Calculations on the tin-cobalt pair (Sn_Si–Co_i) in diamond cubic elemental silicon in Fd-3m (charge +1, spin 1, about C2v symmetry, nucleus: Si with 4 Si at 2.35 to 2.39 Å and 1 Co at 2.40 Å, 2.4 Å from the atom with the most spin, mean of 2 alike) with DD-PBE0 on HSE06 geometries (remark: the isotropic part lacks core polarization) yield an isotropic ²⁹Si hyperfine coupling a of -4.27 MHz and an axial ²⁹Si hyperfine coupling b (A∥ = a + 2b) of 1.78 MHz.